Calculated properties

Task: estimate the PET-OMat-S (machine-learned potential) result for CaLaCoNi (space group Amm2, No. 38).
Answer: shear modulus (Hill average) 19.24 GPa, Young's modulus (Hill average) 49.84 GPa, Poisson's ratio (Hill average) 0.295, longitudinal speed of sound in a polycrystal 3.463 km/s, transverse speed of sound in a polycrystal 1.866 km/s and elastic Debye temperature 220.4 K

Q: What does DFT (PBEsol) give for Cu4Zr2Se5S (space group Cm)?
A: The shear modulus (Hill average) is 25.39 GPa, the Young's modulus (Hill average) is 66.51 GPa, the highest zone-centre vibration of the computed cell is 290.0 cm⁻¹, the energy of mixing from Cu2ZrS3 and Cu2ZrSe3 in the C2/m structure is 7.798 meV/atom, the Poisson's ratio (Hill average) is 0.310 and the longitudinal speed of sound in a polycrystal is 3.896 km/s.

Task: estimate the PET-MAD-S 1.6 (machine-learned potential) result for RuAu3 (space group Cmmm, No. 65).
Answer: shear modulus (Hill average) 46.56 GPa, Young's modulus (Hill average) 128.1 GPa, Poisson's ratio (Hill average) 0.375, longitudinal speed of sound in a polycrystal 3.660 km/s, transverse speed of sound in a polycrystal 1.636 km/s and elastic Debye temperature 215.8 K

Q: What does PET-OMat-S (machine-learned potential) give for CoAu2CuSn2 (space group Immm, No. 71) (remark: not the ground state)?
A: The shear modulus (Hill average) is 30.34 GPa, the Young's modulus (Hill average) is 82.30 GPa, the Poisson's ratio (Hill average) is 0.356, the longitudinal speed of sound in a polycrystal is 3.440 km/s, the transverse speed of sound in a polycrystal is 1.625 km/s and the elastic Debye temperature is 207.2 K.

Task: estimate the PET-OMat-S (machine-learned potential) result for BaCo2O6 (space group P-31m, No. 162).
Answer: shear modulus (Hill average) 29.21 GPa, Young's modulus (Hill average) 78.82 GPa, elastic constant C11 150.6 GPa, elastic constant C12 77.70 GPa, elastic constant C13 57.46 GPa and elastic constant C33 112.1 GPa

Q: What does DFT (PBEsol) give for Rb2CuBi (space group Cmcm, No. 63)?
A: The shear modulus (Hill average) is 6.13 GPa, the Young's modulus (Hill average) is 16.22 GPa, the Poisson's ratio (Hill average) is 0.323, the longitudinal speed of sound in a polycrystal is 2.160 km/s and the transverse speed of sound in a polycrystal is 1.105 km/s.

Q: What does PET-OMAD-S (machine-learned potential) give for CaAg4Au (space group R3m, No. 160)?
A: The shear modulus (Hill average) is 31.07 GPa, the Young's modulus (Hill average) is 83.35 GPa, the highest zone-centre vibration of the computed cell is 248.0 cm⁻¹, the energy of mixing from CaAu5 and CaAg5 in the F-43m structure is -27.46 meV/atom, the Poisson's ratio (Hill average) is 0.342 and the longitudinal speed of sound in a polycrystal is 3.655 km/s.

Q: What does Stillinger-Weber (force field) give for Cd2Hg2Se3S (space group C2, No. 5)?
A: The shear modulus (Hill average) is 26.17 GPa, the Young's modulus (Hill average) is 67.83 GPa, the highest zone-centre vibration of the computed cell is 341.9 cm⁻¹, the energy of mixing from CdHgSe2 and CdHgS2 in the I-42d structure is 2.287 meV/atom, the Poisson's ratio (Hill average) is 0.296 and the longitudinal speed of sound in a polycrystal is 3.631 km/s.

Task: estimate the PET-OMAD-S (machine-learned potential) result for chalcopyrite silver aluminum diselenide.
Answer: shear modulus (Hill average) 13.11 GPa, Young's modulus (Hill average) 36.63 GPa, elastic constant C11 74.80 GPa, elastic constant C12 54.95 GPa, elastic constant C13 51.34 GPa and elastic constant C33 69.15 GPa

Q: What does MACE-MPA-0 (machine-learned potential) give for Ca3PdAl3Ge2 (space group P-62m, No. 189)?
A: The shear modulus (Hill average) is 40.77 GPa, the Young's modulus (Hill average) is 100.8 GPa, the elastic constant C11 is 104.0 GPa, the elastic constant C12 is 40.22 GPa, the elastic constant C13 is 39.90 GPa and the elastic constant C33 is 128.4 GPa.

Task: estimate the EAM (force field) result for Ti5Pt3 (space group P-4m2, No. 115).
Answer: shear modulus (Hill average) 33.18 GPa, Young's modulus (Hill average) 92.83 GPa, elastic constant C11 258.7 GPa, elastic constant C12 90.72 GPa, elastic constant C13 101.5 GPa and elastic constant C33 273.4 GPa

Q: What does SevenNet-0 (machine-learned potential) give for Au2PdIn (space group I-4m2, No. 119)?
A: The shear modulus (Hill average) is 12.93 GPa, the Young's modulus (Hill average) is 37.53 GPa, the elastic constant C11 is 143.2 GPa, the elastic constant C12 is 119.3 GPa, the elastic constant C13 is 120.9 GPa and the elastic constant C33 is 144.8 GPa.

Q: What does PET-MAD-S 1.6 (machine-learned potential) give for SrCaMg4Zn2Sn2 (space group Amm2, No. 38)?
A: The shear modulus (Hill average) is 23.28 GPa, the Young's modulus (Hill average) is 58.50 GPa, the Poisson's ratio (Hill average) is 0.257, the longitudinal speed of sound in a polycrystal is 4.261 km/s, the transverse speed of sound in a polycrystal is 2.438 km/s and the elastic Debye temperature is 275.3 K.

Task: estimate the PET-MAD-S 1.6 (machine-learned potential) result for MgZn7SSe7 (space group P3m1).
Answer: shear modulus (Hill average) 27.05 GPa, Young's modulus (Hill average) 70.55 GPa, elastic constant C11 98.62 GPa, elastic constant C12 43.31 GPa, elastic constant C13 35.11 GPa and elastic constant C33 116.6 GPa

Q: What does SevenNet-l3i5 (machine-learned potential) give for Cs2AgPBr6 (space group Fm-3m, No. 225)?
A: The shear modulus (Hill average) is 9.40 GPa, the Young's modulus (Hill average) is 24.98 GPa, the elastic constant C11 is 38.54 GPa, the elastic constant C12 is 17.22 GPa, the elastic constant C44 is 8.64 GPa and the Poisson's ratio (Hill average) is 0.329.

Q: What does SevenNet-0 (machine-learned potential) give for Ti2NbRhAl4 (space group Pmmm, No. 47)?
A: The shear modulus (Hill average) is 28.42 GPa, the Young's modulus (Hill average) is 80.21 GPa, the Poisson's ratio (Hill average) is 0.411, the longitudinal speed of sound in a polycrystal is 5.990 km/s, the transverse speed of sound in a polycrystal is 2.325 km/s and the elastic Debye temperature is 312.9 K.